Computed values

formula	symmetry	case	theory	remark	result
amorphous phase of InGaZnO4 (270 K/ps quench)	-	O atom (bonded to 1 In, 2 Ga and 1 Zn; to 1 In and 2 Ga without the defect; 3.36 Å from the defect) at an O vacancy holding two H (charge +2; as one H on metal and a hydroxyl; the missing O was bonded to 2 In, 1 Ga and 1 Zn; nearest metals Ga at 1.7 Å, Zn at 2.2 Å, In at 2.3 Å, In at 2.3 Å and In at 3.7 Å)	HSE06 on r2SCAN geometries	such values missed their lab check; a learned potential made the glass	¹⁷O C_Q -3.70 MHz
adsorbed HCl on a bare monoclinic HfO2 (001) surface	-	coverage 0.95 per nm², reacted: split into Cl (on Hf) and H (on O), 1 Cl-H bond opened	r2SCAN+rVV10	not checked against measurements; the surface is metastable, as it has a lower form	reactive adsorption energy from the gas (negative if exothermic) -3.07 eV
MoI4 adsorbed on Mo(321)	-	-	RPBE//rev-vdW-DF2	the same calculation in rev-vdW-DF2 missed its lab check on binding energies; some starts fell apart, so it may be short-lived	harmonic Gibbs free energy of adsorption at 10 Pa and 200 °C -3.06 eV; harmonic Gibbs free energy of adsorption at 10 Pa and 300 °C -2.77 eV; harmonic Gibbs free energy of adsorption at 10 Pa and 400 °C -2.47 eV
reaction Ru(PF3)* → Ru* + PF3* on Ru(0001) precovered with 5.9 CO per nm²	-	lateral cell area: 1.02 nm²	rev-vdW-DF2	-	transition-state Ru–P bond length for the bond being broken 3.31 Å; imaginary frequency of the transition state (magnitude, rigid slab) 23 cm⁻¹; Bader charge on the adsorbate in the transition state (net) 0.31 e; ZPE(TS) − ZPE(reactant state) -0.03 eV
TiSi2(001) (Strukturbericht C54, clean surface)	-	surface Ti atom (bonded to 7 Si, and to O of the adsorbate; level with the adsorbate-free surface's top heavy atom) beside reacted O3 (split into 3 × O (on Si and Ti)), at a coverage of 0.64/nm²	r2SCAN+rVV10	the thin slab distorts; the surface is metastable, as it has a lower form; other products may be lower	minimum bond distance r_min(Ti–Si) 2.57 Å; longest Ti–Si bond length 2.87 Å; distance from surface Ti to the bonded O atom of the adsorbate 1.91 Å
scission of surface-bound CNH2 into surface-bound NH2 and a carbon adatom on the Al termination of Al3Ti(110)	-	-	RPBE//rev-vdW-DF2	-	forward activation barrier from the adsorbed reactant 0.87 eV
Ir(111) with a terrace O density of 1.0 per nm²	-	etch step *IrO + *O → IrO2(g) (the Ir is an adatom, and takes O from the terrace), A = 1.02 nm² per surface cell	RPBE//r2SCAN+rVV10	not checked against measurements; the open-shell product is less sure	reaction energy to the separated products 3.04 eV; desorption energy of the volatile product 2.53 eV
nitrogen incorporated in place of oxygen in an amorphous oxide of In, Ga and Zn in the atomic ratio 1:3:2	-	O site with d(O–Ga) = 1.85 Å and d(O–In) = 2.09, 2.09 Å in the defect-free cell	r²SCAN	a learned potential made the glass; not checked against measurements, and a related check on crystals missed; a single hole may be bound too weakly; one site in one model	U_eff 0.06 eV
diamond cubic Si	-	substitutional rhenium, N↑ − N↓ equivalent to 1 μB at q = 0 and 0 μB at q = -1	HSE06	such values missed their lab check	relaxation energy in charge state 0, from the equilibrium geometry of charge state -1 0.05 eV; Huang–Rhys factor in charge state 0, starting from the geometry of charge state -1 1.5; effective harmonic phonon energy of the q = 0 potential energy curve in the 0/-1 configuration coordinate diagram 36 meV; relaxation energy in charge state -1, from the equilibrium geometry of charge state 0 0.06 eV; Huang–Rhys factor in charge state -1, starting from the geometry of charge state 0 1.5; effective harmonic phonon energy of the q = -1 potential energy curve in the 0/-1 configuration coordinate diagram 37 meV
a-In–Ga–Zn–O with cation ratio In:Ga:Zn = 2:3:1	-	O atom (bonded to 3 Ga; 2.86 Å from the defect) at interstitial H (charge -1; as a hydroxyl; nearest metals Zn at 2.5 Å, Ga at 2.6 Å, In at 2.8 Å, In at 2.9 Å and In at 3.0 Å)	r²SCAN	such values missed their lab check; a learned potential made the glass; metals trap two of the electrons, and in HSE06 such forms are almost never as stable as charge +1; includes a lasting rearrangement of the glass	¹⁷O C_Q 5.35 MHz; quadrupole asymmetry parameter η 0.02
La2O3 (0001) facet (hexagonal phase, hydroxylated with OH, rearranged) with Cl in place of OH at an areal density of 0.8 nm⁻²	-	reaction OH(surface) + HCl(g) → Cl(surface) + H2O(g), A = 1.20 nm² per surface cell	RPBE//r2SCAN+rVV10	not checked against measurements	avg. reaction energy, zero to current coverage -1.04 eV
Hf0.5Zr0.5O2 with the monoclinic P21/c structure and 12.5% cationic substitution by Te	-	σ = 0, single SQS configuration, Hf14Zr14Te4O64	r2SCAN+rVV10	-	lattice parameter β of the monoclinic cell 99.1 deg; V per cation 35.51 Å^3
N dangling bond (backed by three Ga) with S in place of the N near the interface of Al2SiO5 on GaN(0001)	-	1.2 Å from the Al2SiO5/N-face GaN(000-1) interface (interface 2), on the GaN side	HSE06	one site in one model	net spin magnetic moment in charge state 0 0.00 μB; shortest bond length of the S atom, to Ga, charge state 0 2.227 Å; atomic charge of S in the intrinsic atomic orbital basis, charge state 0 -0.14 e
HfSiO4	I41/amd	interstitial Ru	G₀W₀@r2SCAN + r2SCAN relaxation energies	a lower state may be missing; less sure for a partly filled d or f shell; the carriers may be the host's own; a charge may not be stable; the host's gap may be too narrow; not converged with the cell's size; not checked against measurements	charge-state transition level (2-/4-) referenced to the VBM 7.27 eV
the reaction SiF* + H* → HF* + Si* on Ni/Si-terminated NiSi(111)	-	-	rev-vdW-DF2	not checked against measurements	energy change of the surface reaction, each species adsorbed on its own 1.73 eV
tetragonal polymorph of Hf0.5Zr0.5O2 (P42/nmc) with germanium replacing 6.25% of the host cations	-	lattice-matched to the polar phase's (111) plane under -2% biaxial strain, own minimum-energy orientation, cation disorder from a single Hf15Zr15Ge2O64 SQS	r2SCAN+rVV10	the tetragonal cell is distorted, and is tetragonal only on average	average Bader charge of Ge 2.51 e; average Bader charge of Hf 2.73 e; average Bader charge of Zr 2.70 e; average Bader charge of O -1.35 e
rutile TiO2 codoped with 1 Mg_Ti and 2 Ta_Ti per 8 f.u.	-	most stable arrangement identified, unstressed, Imm2 (No. 44)	HSE06 on r2SCAN+rVV10 geometries	not checked against measurements	computed band gap E_g 3.6 eV
isolated neutral Tc–Hf atom pair	-	lowest electronic state found, relative to the separated-atom limit	scalar-relativistic r2SCAN	not checked against measurements	interaction energy ΔE_int at 0.8 Å 598.7 eV; interaction energy ΔE_int at 0.9 Å 350.4 eV; interaction energy ΔE_int at 1 Å 206.4 eV
gaseous MoFCl5	-	name: pentachlorofluoromolybdenum	binary-encounter-Bethe (BEB) theory on Hartree-Fock orbitals with an ωB97M-V threshold	not checked against measurements; Hartree-Fock's electronic state may differ from DFT's	total electron ionization cross section at 100 eV 18.4 Å²; total electron ionization cross section at 200 eV 14.8 Å²; total electron ionization cross section at 500 eV 8.75 Å²; total electron ionization cross section at 1000 eV 5.33 Å²
a-In–Ga–Zn–O with cation ratio In:Ga:Zn = 1:2:1	-	O atom (bonded to 4 Zn at 1.85 to 2.00 Å), quenched structure 4, no defects	HSE06 on r2SCAN geometries	such values missed their lab check; a learned potential made the glass	¹⁷O C_Q -2.06 MHz
F on O's site in amorphous Ga-Zn oxide (Ga:Zn = 1:5)	-	at an O site originally bonded to Ga at 1.81 Å, Zn at 1.86 Å, Zn at 1.92 Å, Fermi level at the conduction band minimum, against ½F2 and ½O2	DD-PBE0	a learned potential made the glass; not checked against measurements; one site in one model; the ion has left its site, so it's more like an interstitial near a neutral vacancy	E_f (q = -1) -0.51 eV
polar orthorhombic (Pca21) ZrO2 with Si on 6.25% of the cation sites	-	clamped to the polar phase's (001) plane at +1% biaxial strain, in its own lowest orientation, one quasi-random Zr30Si2O64 cell	r2SCAN+rVV10	the best-oriented polar phase is strongly distorted	average Bader charge of Si 3.30 e; average Bader charge of Zr 2.69 e; average Bader charge of O -1.36 e
theta-Al2O3	-	germanium at an interstitial site, ground-state configuration along the migration path	PBEsol	not checked against measurements	Ω_rel at q = 0 21.2 Å^3
a 4-layer stack of H-MoTe2 in AbA BaB AbA BaB stacking	-	sites lettered from the bottom, anions in capitals	HSE06 on r2SCAN+rVV10 geometries	not checked against measurements	zone-center VBM energy with the top-side vacuum level set to zero -5.136 eV; proportion of the valence-band-edge state localised in layer 1 from the bottom 10 %; proportion of the valence-band-edge state localised in layer 2 from the bottom 40 %; proportion of the valence-band-edge state localised in layer 3 from the bottom 40 %; proportion of the valence-band-edge state localised in layer 4 from the bottom 10 %; conduction band minimum at 0.60 of the way along Γ–K relative to the top vacuum level -3.828 eV